DFT results

DFT (r2SCAN) run on Co3Te8 (R-3) (remark: the magnetic order is undecided) finished: net magnetization = 0.09 μ_B/atom
DFT (r2SCAN) run on Nd2Au5Zn5 (Pmmm) (remark: 4f moments left out) finished: net magnetization = 0.00 μ_B/atom
r²SCAN+D4 run on monoclinic AuLiI4 (P2_1/c) finished: net magnetization = 0.00 μ_B/atom
hybrid DFT (HSE06) run on LaSc2N3 (P-3m1) finished: net magnetization = 0.00 μ_B/atom